1. SiO2(101) (α-cristobalite, 4.9 single silanols/nm²), reaction O-SiHCl2* + H2 → O-SiH2Cl* + HCl (co-reactant's ligand exchange; following O-H* + SiHCl3 → O-SiHCl2* + HCl; the grafted Si is bonded to one O of the surface), 1.63 nm² supercell: transition-state theory on RPBE//r2SCAN+rVV10 (remark: r2SCAN+rVV10 missed its lab check on barriers) base-10 logarithm of the forward reaction rate (s⁻¹ per vacant site) for the gaseous reactant at 1 Torr and 100 °C -26.0, base-10 logarithm of the forward reaction rate (s⁻¹ per vacant site) for the gaseous reactant at 1 Torr and 200 °C -19.6, base-10 logarithm of the forward reaction rate (s⁻¹ per vacant site) for the gaseous reactant at 1 Torr and 300 °C -15.5, base-10 logarithm of the forward reaction rate (s⁻¹ per vacant site) for the gaseous reactant at 1 Torr and 400 °C -12.6
2. 4H-SiC(0001) surface with each topmost Si atom terminated by one H atom, etch step (*C)2Si(OH)2 + H2O(g) → (*C)Si(OH)3 + *CH (H2O breaking the Si-C back bond; once the site has reacted with 1 H2O), 0.98 nm² surface cell: transition-state theory on rev-vdW-DF2//r2SCAN+rVV10 (remark: r2SCAN+rVV10 missed its lab check on barriers; on the hexagonally stacked one of this polytype's two terraces) base-10 logarithm of the reaction rate in s⁻¹ per unoccupied site, starting from the gaseous reactant at 1 Torr and 25 °C -30.7, base-10 logarithm of the reaction rate in s⁻¹ per unoccupied site, starting from the gaseous reactant at 1 Torr and 250 °C -16.9, base-10 logarithm of the reaction rate in s⁻¹ per unoccupied site, starting from the gaseous reactant at 1 Torr and 600 °C -9.5, log10 of the elementary-step rate constant in s⁻¹ from the adsorbed state at T = 25 °C -26.7, log10 of the elementary-step rate constant in s⁻¹ from the adsorbed state at T = 250 °C -10.5, log10 of the elementary-step rate constant in s⁻¹ from the adsorbed state at T = 600 °C -2.0
3. Cl-terminated Ge(111), reaction GeCl2(g) + Cl* → GeCl3* (insertion in a surface bond) at a surface Ge atom, 1.25 nm² surface cell: transition-state theory on HSE06-D3(BJ)//r2SCAN+rVV10 (remark: not checked against measurements) log₁₀ of the rate of crossing the barrier from the gas, per free site, in s⁻¹, at p = 1 Torr and T = 300 °C -5.1, log₁₀ of the rate of crossing the barrier from the gas, per free site, in s⁻¹, at p = 1 Torr and T = 400 °C -4.2, log₁₀ of the rate of crossing the barrier from the gas, per free site, in s⁻¹, at p = 1 Torr and T = 500 °C -3.6, log10 k_ads→TS (k in s⁻¹) at 300 °C 2.7, log10 k_ads→TS (k in s⁻¹) at 400 °C 4.0, log10 k_ads→TS (k in s⁻¹) at 500 °C 4.9
4. zinc-blende-structure ZnS(110), clean, etch step NF3(g) → F (on 1 Zn) + NF2 (on 1 S) (NF3 breaking its N-F bond), 1.22 nm² surface cell: transition-state theory on HSE06-D3(BJ)//r2SCAN+rVV10 (remark: not checked against measurements) log10 of the rate per vacant site in s⁻¹ for barrier crossing from the gas phase, 1 Torr and 25 °C -8.7, log10 of the rate per vacant site in s⁻¹ for barrier crossing from the gas phase, 1 Torr and 250 °C -4.2, log10 of the rate per vacant site in s⁻¹ for barrier crossing from the gas phase, 1 Torr and 600 °C -1.6, log10 k_ads→TS (s⁻¹) at 25 °C, adsorbed state as reactant -1.0, log10 k_ads→TS (s⁻¹) at 250 °C, adsorbed state as reactant 4.5
5. adsorbate-free c(4×4)β GaAs(001), reaction Sb(CH3)3(g) → Sb(CH3)2* + CH3* (dissociative adsorption) at the two atoms of one dimer (bare As and bare As), for the centre dimer of a block in a cell of 1.28 nm²: transition-state theory on r2SCAN+rVV10 (remark: this method missed its lab check on barriers; one fragment hasn't reached its own site) log₁₀ of the rate of crossing the barrier from the gas, per free site, in s⁻¹, at p = 1 Torr and T = 400 °C -11.4, log₁₀ of the rate of crossing the barrier from the gas, per free site, in s⁻¹, at p = 1 Torr and T = 550 °C -8.8, log₁₀ of the rate of crossing the barrier from the gas, per free site, in s⁻¹, at p = 1 Torr and T = 700 °C -7.0, log10 k_ads→TS (k in s⁻¹) at 400 °C -3.1, log10 k_ads→TS (k in s⁻¹) at 550 °C 0.0, log10 k_ads→TS (k in s⁻¹) at 700 °C 2.2
6. SnF4 (001) surface, ligand transfer F* + AlCl(CH3)2 → CH3* + AlFCl(CH3), which hands CH3 to a top Sn atom (originally bonded to 6 F), 1.65 nm² surface cell: transition-state theory on HSE06-D3(BJ)//r2SCAN+rVV10 (remark: r2SCAN+rVV10 missed its lab check on barriers; a higher saddle may lie on the way; the barrier may be largely the molecule's release from another site) log10 of the rate per vacant site in s⁻¹ for barrier crossing from the gas phase, 1 Torr and 150 °C -0.6, log10 of the rate per vacant site in s⁻¹ for barrier crossing from the gas phase, 1 Torr and 250 °C -0.7, log10 of the rate per vacant site in s⁻¹ for barrier crossing from the gas phase, 1 Torr and 350 °C -0.8, log10 k_ads→TS (s⁻¹) at 150 °C, adsorbed state as reactant 4.3, log10 k_ads→TS (s⁻¹) at 250 °C, adsorbed state as reactant 5.7, log10 k_ads→TS (s⁻¹) at 350 °C, adsorbed state as reactant 6.6
7. (10-10) face of AlN with no preadsorbed species, etch step CF4(g) → CF2 (on 1 N) + 2 F (each on 1 Al), with the surface's Al-N formed, and Al-N parted (CF4 breaking its C-F bond), 0.93 nm² surface cell: transition-state theory on r2SCAN+rVV10 (remark: not checked against measurements; a lower path may exist; crowded by its periodic images) base-10 logarithm of the reaction rate in s⁻¹ per unoccupied site, starting from the gaseous reactant at 1 Torr and 25 °C -8.1, base-10 logarithm of the reaction rate in s⁻¹ per unoccupied site, starting from the gaseous reactant at 1 Torr and 250 °C -3.1, base-10 logarithm of the reaction rate in s⁻¹ per unoccupied site, starting from the gaseous reactant at 1 Torr and 600 °C -0.2, log10 of the elementary-step rate constant in s⁻¹ from the adsorbed state at T = 25 °C -3.6, log10 of the elementary-step rate constant in s⁻¹ from the adsorbed state at T = 250 °C 3.7, log10 of the elementary-step rate constant in s⁻¹ from the adsorbed state at T = 600 °C 7.7
8. (0001)-oriented beta-Si3N4 with surface concentrations of 6.0 NH2/nm2 and 6.0 NH/nm2, reaction Al-N-H* + Si2Cl6 → Al-N-Si(SiCl3)Cl2* + HCl (next cycle's ligand exchange; following N-H* + AlMe3 → N-AlMe2* + CH4 and then N-AlMe2* + NH3 → N-AlMe(NH2)* + CH4 and then N-AlMe(NH2)* + NH3 → N-Al(NH2)2* + CH4; the grafted Al is bonded to one N and two NH2 of the surface; SiCl3 = trichlorosilyl), 1.50 nm² supercell: transition-state theory on rev-vdW-DF2//r2SCAN+rVV10 (remark: r2SCAN+rVV10 missed its lab check on barriers; a higher saddle may lie on the way) base-10 logarithm of the forward reaction rate (s⁻¹ per vacant site) for the gaseous reactant at 1 Torr and 300 °C 1.5, base-10 logarithm of the forward reaction rate (s⁻¹ per vacant site) for the gaseous reactant at 1 Torr and 400 °C 1.3, log10 surface reaction rate constant (s⁻¹, from the adsorbed state, 100 °C) -4.5, log10 surface reaction rate constant (s⁻¹, from the adsorbed state, 200 °C) -0.6, log10 surface reaction rate constant (s⁻¹, from the adsorbed state, 300 °C) 1.9, log10 surface reaction rate constant (s⁻¹, from the adsorbed state, 400 °C) 3.7
9. clean Si(111)-(2×2) adatom–rest-atom surface, etch step SF6(g) → 2 F (each on 1 Si) + SF4 (near the surface, with no covalent bond to it), with the surface's Si-Si parted (SF6 breaking its S-F bond), 1.54 nm² surface cell: transition-state theory on rev-vdW-DF2//r2SCAN+rVV10 (remark: not checked against measurements) log10 of the rate per vacant site in s⁻¹ for barrier crossing from the gas phase, 1 Torr and 250 °C 4.4, log10 of the rate per vacant site in s⁻¹ for barrier crossing from the gas phase, 1 Torr and 600 °C 4.4, log10 k_ads→TS (s⁻¹) at 25 °C, adsorbed state as reactant 11.6
10. a-HfO2 with an areal fluorine density of 6.7×10¹⁴ cm⁻², ligand transfer F* + SiCl3(CH3) → Cl* + SiFCl2(CH3), which hands Cl to a top Hf atom (originally bonded to 5 F and 1 O), 1.19 nm² surface cell: transition-state theory on RPBE//r2SCAN+rVV10 (remark: r2SCAN+rVV10 missed its lab check on barriers; one patch of a glass that a learned potential made; the barrier may be largely the molecule's release from another site; the surface is metastable, as it has a lower form) log10 of the rate per vacant site in s⁻¹ for barrier crossing from the gas phase, 1 Torr and 150 °C -13.6, log10 of the rate per vacant site in s⁻¹ for barrier crossing from the gas phase, 1 Torr and 250 °C -11.0, log10 of the rate per vacant site in s⁻¹ for barrier crossing from the gas phase, 1 Torr and 350 °C -9.2
11. fluorine-terminated diamond(100) (2×1), a single F on every dimer atom, etch step (*C)2(*CF)CF + F(g) → (*C)2CF2 + *CF• (F• breaking the C-C dimer bond), 1.01 nm² surface cell: transition-state theory on HSE06-D3(BJ)//r2SCAN+rVV10 with a ωB97M-V cluster correction (remark: r2SCAN+rVV10 missed its lab check on barriers; semilocal DFT tends to lower or remove radicals' barriers) log10 of the rate per vacant site in s⁻¹ for barrier crossing from the gas phase, 1 Torr and 25 °C -44.8, log10 of the rate per vacant site in s⁻¹ for barrier crossing from the gas phase, 1 Torr and 250 °C -24.0, log10 of the rate per vacant site in s⁻¹ for barrier crossing from the gas phase, 1 Torr and 600 °C -12.9
12. clean (110) surface of InAs, reaction PH3(g) → PH2* + H* (dissociative adsorption; PH2 goes to the In atom and H to the As atom) at two bonded surface atoms (bare In and bare As), 1.57 nm² surface cell: transition-state theory on r2SCAN+rVV10 (remark: this method missed its lab check on barriers) log₁₀ of the rate of crossing the barrier from the gas, per free site, in s⁻¹, at p = 1 Torr and T = 400 °C -2.4, log₁₀ of the rate of crossing the barrier from the gas, per free site, in s⁻¹, at p = 1 Torr and T = 550 °C -1.4, log₁₀ of the rate of crossing the barrier from the gas, per free site, in s⁻¹, at p = 1 Torr and T = 700 °C -0.7, log10 k_ads→TS (k in s⁻¹) at 400 °C 2.6, log10 k_ads→TS (k in s⁻¹) at 550 °C 4.4, log10 k_ads→TS (k in s⁻¹) at 700 °C 5.6
13. HfF4 (amorphous), ligand transfer F* + HI → I* + HF, which hands I to a top Hf atom (originally bonded to 6 F), 1.39 nm² surface cell: transition-state theory on rev-vdW-DF2//r2SCAN+rVV10 (remark: r2SCAN+rVV10 missed its lab check on barriers; one site of one small amorphous model; the products lie above the transition state) log10 of the rate per vacant site in s⁻¹ for barrier crossing from the gas phase, 1 Torr and 150 °C -0.8, log10 of the rate per vacant site in s⁻¹ for barrier crossing from the gas phase, 1 Torr and 250 °C -0.3, log10 of the rate per vacant site in s⁻¹ for barrier crossing from the gas phase, 1 Torr and 350 °C 0.1, log10 k_ads→TS (s⁻¹) at 150 °C, adsorbed state as reactant 6.3, log10 k_ads→TS (s⁻¹) at 250 °C, adsorbed state as reactant 7.5, log10 k_ads→TS (s⁻¹) at 350 °C, adsorbed state as reactant 8.3
14. (110) face of In0.5Ga0.5As with no preadsorbed species, etch step *Ga + *AsH2 + HBr(g) → *Ga-Br + AsH3(g) (HBr turning AsH2 into AsH3, with its Br going to Ga; once the site has reacted with 2 HBr), 1.46 nm² surface cell: transition-state theory on HSE06-D3(BJ)//r2SCAN+rVV10 (remark: not checked against measurements; a lower path may exist; the alloy is an ordered stand-in) base-10 logarithm of the reaction rate in s⁻¹ per unoccupied site, starting from the gaseous reactant at 1 Torr and 25 °C 2.7, base-10 logarithm of the reaction rate in s⁻¹ per unoccupied site, starting from the gaseous reactant at 1 Torr and 250 °C 2.7, base-10 logarithm of the reaction rate in s⁻¹ per unoccupied site, starting from the gaseous reactant at 1 Torr and 600 °C 2.8, log10(k/s⁻¹) for barrier crossing from the start of the reaction path at 25 °C -0.8, log10(k/s⁻¹) for barrier crossing from the start of the reaction path at 250 °C 5.2, log10(k/s⁻¹) for barrier crossing from the start of the reaction path at 600 °C 8.4
15. GaN(0001) with three F for every four top Ga atoms, ligand transfer F* + SiCl4 → Cl* + SiFCl3, which hands Cl to a top Ga atom (originally bonded to 3 N and 3 F), 1.40 nm² surface cell: transition-state theory on RPBE//r2SCAN+rVV10 (remark: r2SCAN+rVV10 missed its lab check on barriers; a higher saddle may lie on the way; a lower path may exist; other bonds change too; the polar slab has an unscreened field) log10 of the rate per vacant site in s⁻¹ for barrier crossing from the gas phase, 1 Torr and 350 °C -7.5
16. hydroxylated rutile-phase SnO2(110) bearing 4.7 terminal and 4.7 bridging OH groups per nm², reaction O-H* + Si2Cl6 → O-Si(SiCl3)Cl2* + HCl (first ligand exchange; SiCl3 = trichlorosilyl), 1.29 nm² surface cell: transition-state theory on HSE06-D3(BJ)//r2SCAN+rVV10 (remark: r2SCAN+rVV10 missed its lab check on barriers; a barrierless path may exist; sensitive to the slab's thickness) log₁₀ of the rate of crossing the barrier from the gas, per free site, in s⁻¹, at p = 1 Torr and T = 100 °C 2.6, log₁₀ of the rate of crossing the barrier from the gas, per free site, in s⁻¹, at p = 1 Torr and T = 200 °C 1.9, log₁₀ of the rate of crossing the barrier from the gas, per free site, in s⁻¹, at p = 1 Torr and T = 300 °C 1.5, log₁₀ of the rate of crossing the barrier from the gas, per free site, in s⁻¹, at p = 1 Torr and T = 400 °C 1.2, log10 k_ads→TS (k in s⁻¹) at 100 °C 7.2, log10 k_ads→TS (k in s⁻¹) at 200 °C 8.2
17. otherwise H-covered Ge(001)-2×1, reaction Ge2H6(g) → GeH3* + GeH3* (dissociative adsorption; GeH3 goes to the Ge atom and GeH3 to the P atom) at the two atoms of one dimer (bare Ge and bare P), 2.56 nm² cell: transition-state theory on HSE06-D3(BJ)//r2SCAN+rVV10 with a ωB97M-V cluster correction (remark: r2SCAN+rVV10 missed its lab check on barriers) log₁₀ of the rate of crossing the barrier from the gas, per free site, in s⁻¹, at p = 1 Torr and T = 300 °C -1.7, log₁₀ of the rate of crossing the barrier from the gas, per free site, in s⁻¹, at p = 1 Torr and T = 400 °C -1.1, log₁₀ of the rate of crossing the barrier from the gas, per free site, in s⁻¹, at p = 1 Torr and T = 500 °C -0.7, log10 k_ads→TS (k in s⁻¹) at 300 °C 5.3, log10 k_ads→TS (k in s⁻¹) at 400 °C 6.3, log10 k_ads→TS (k in s⁻¹) at 500 °C 7.1
18. (100) surface of Si0.5Ge0.5 whose dimers each carry OH on silicon and H on germanium, on alternate sides of the row, etch step (*Ge)2(*GeH)Si(OH) + HBr(g) → (*Ge)(*GeH)SiBr(OH) + *GeH (HBr breaking the Si-Ge back bond), at the Si atom initially bonded to one O (1.66 Å) and three Ge (2.39, 2.39, 2.46 Å), 2.39 Å bond cleaved, 1.22 nm² surface cell: transition-state theory on r2SCAN+rVV10 (remark: this method missed its lab check on barriers; one random arrangement of the alloy) base-10 logarithm of the reaction rate in s⁻¹ per unoccupied site, starting from the gaseous reactant at 1 Torr and 25 °C -3.1, base-10 logarithm of the reaction rate in s⁻¹ per unoccupied site, starting from the gaseous reactant at 1 Torr and 250 °C -0.9, base-10 logarithm of the reaction rate in s⁻¹ per unoccupied site, starting from the gaseous reactant at 1 Torr and 600 °C 0.4, log10 of the elementary-step rate constant in s⁻¹ from the adsorbed state at T = 25 °C 0.0, log10 of the elementary-step rate constant in s⁻¹ from the adsorbed state at T = 250 °C 5.4, log10 of the elementary-step rate constant in s⁻¹ from the adsorbed state at T = 600 °C 8.3
19. otherwise clean InP(110) surface, reaction AsH3(g) + CH3* → AsH2* + CH4(g) (exchange with a surface group; the molecule's H atom bonds to the surface group's C atom, and the rest of the molecule stays on the surface) at a surface In atom, neighbouring P atom carrying H, lateral cell area 1.47 nm²: transition-state theory on HSE06-D3(BJ)//r2SCAN+rVV10 (remark: not checked against measurements) log₁₀ of the rate of crossing the barrier from the gas, per free site, in s⁻¹, at p = 1 Torr and T = 400 °C 1.1, log₁₀ of the rate of crossing the barrier from the gas, per free site, in s⁻¹, at p = 1 Torr and T = 550 °C 1.3, log₁₀ of the rate of crossing the barrier from the gas, per free site, in s⁻¹, at p = 1 Torr and T = 700 °C 1.4, log10 k_ads→TS (k in s⁻¹) at 400 °C 5.2, log10 k_ads→TS (k in s⁻¹) at 550 °C 6.4, log10 k_ads→TS (k in s⁻¹) at 700 °C 7.2
20. otherwise clean InN(10-10) surface, reaction GeH4(g) + NH2* → NH(GeH3)* + H2(g) (exchange with a surface group; the two bonds swap partners) at a surface In atom, neighbouring N atom carrying H, lateral cell area 1.61 nm²: transition-state theory on RPBE//r2SCAN+rVV10 (remark: not checked against measurements; the surface rearranged as it relaxed) log₁₀ of the rate of crossing the barrier from the gas, per free site, in s⁻¹, at p = 1 Torr and T = 400 °C -3.3, log₁₀ of the rate of crossing the barrier from the gas, per free site, in s⁻¹, at p = 1 Torr and T = 550 °C -2.1, log₁₀ of the rate of crossing the barrier from the gas, per free site, in s⁻¹, at p = 1 Torr and T = 700 °C -1.3
21. fluorinated TiO2 anatase (101), 5.2 terminal and 5.2 bridging F atoms per nm², etch step *TiF2 + HF(g) → *TiF2-F + H (on 1 O) (HF splitting its H-F bond), 1.16 nm² surface cell: transition-state theory on rev-vdW-DF2//r2SCAN+rVV10 (remark: not checked against measurements) base-10 logarithm of the reaction rate in s⁻¹ per unoccupied site, starting from the gaseous reactant at 1 Torr and 25 °C -12.8, base-10 logarithm of the reaction rate in s⁻¹ per unoccupied site, starting from the gaseous reactant at 1 Torr and 250 °C -6.4, base-10 logarithm of the reaction rate in s⁻¹ per unoccupied site, starting from the gaseous reactant at 1 Torr and 600 °C -3.0, log10 of the elementary-step rate constant in s⁻¹ from the adsorbed state at T = 25 °C -6.0